DFT results

We ran PBEsol on the (11-20) hexagonal RbK₂Bi surface (P-6m2, #187) (12.4 Å film) and found that its surface energy is 0.23 J/m2.

We ran HSE12 on Ca substituting for Ba in BaSi2 (P6/mmm) (1 in 12) and found that its density of states within about 0.4 eV of the Fermi level is 0.419 states/eV per atom.

We ran PBEsol on a Pb_{Fe} center in cubic FeIr₃ (Pm-3m, #221) (1 in 8) and found that its density of states within about 0.4 eV of the Fermi level is 1.157 states/eV per atom, its spin polarisation near the Fermi level is 20.34 %, its net spin moment of the cell is 19.65 μB and its largest spin moment on one atom is 2.608 μB.

When a F_{O} center (next to 3 Co and 1 Zn) in monoclinic CoZnO₂ (Pc, #7) (1 in 16) is calculated with r²SCAN (remark: doubtful: this method may have relaxed the cell to another structure than the given one), the density of states within about 0.4 eV of the Fermi level is 0.102 states/eV per atom, the spin polarisation near the Fermi level is 12.66 % and the net spin moment of the cell is 0.433 μB.

We ran LDA on the (11-20) surface of ScMoC2 (P63/mmc) (7.8 Å film) (remark: doubtful: it includes the strain energy of another functional's geometry) and found that its surface energy is 3.13 J/m2.

When trigonal ThSnI₆ (P-31c, #163) is calculated with LDA, the computed widest gap near the Fermi level is 1.825 eV and the computed gap between filled and empty levels is 1.825 eV.

When Mg2CdZnSe4 (Cm) is calculated with HISS, the computed band gap is 3.01 eV.

When the (11-20) hexagonal Ti₂PtCuAl₂ surface (P-6m2, #187) (4.3 Å film) is calculated with WC (remark: doubtful: it includes the strain energy of another functional's geometry), the surface energy is 1.89 J/m2.